Simulation summary

Q: What does GGA-PBEsol give for a complex of C in an interstitial position and a vacancy on the Si sublattice in niobium disilicide (P6222, hexagonal) (remark: not checked against measurements)?
A: The formation energy relative to that of C on Si's site is 0.21 eV, the formation energy relative to the most stable C site in the extreme Nb-rich limit, where a native defect has zero formation energy is 0.21 eV, the formation energy relative to the most stable C site in the extreme Si-rich limit, where a native defect has zero formation energy is 2.37 eV and the formation energy relative to the most stable C site, at the midpoint of the chemical potential range is 0.73 eV.